{"formula": "bare monoclinic ZrO2(001)", "case": "surface Zr atom (bonded to 6 O, and to O of the adsorbate; 1.1 Å below the adsorbate-free surface's top heavy atom) beside reacted MeOH (split into CH3O (on Zr) and H (on O)), coverage 0.93 per nm²", "xc": "HSE06 ΔSCF on r2SCAN+rVV10 geometries", "remark": "its lab check passed, but had no case like this; the surface is metastable, as it has a lower form; its calibration, in a metal, may not carry over; other products may be lower; less sure for a transition metal in a compound", "binding energy E_b of the zirconium 3d5/2 level with respect to the vacuum level of the surface without adsorbates (calibrated to one measured line) [eV]": 187.64}